Simulation summary

Formula & Case & Method & Net spin on the atom (in its Voronoi cell) [electrons] \\
\hline
4H-silicon carbide & P-Ti pair (P$_{Si}$–Ti$_{Si}$), 4H polytype, charge 0, spin 1/2, on the quasi-cubic site of Si and the quasi-cubic site of Si, about C1 symmetry, nucleus: Si with 4 C at 1.87 to 1.90 Å, 3.03 Å from the atom with the most spin & PBEsol on HSE06 geometries & 0.016 \\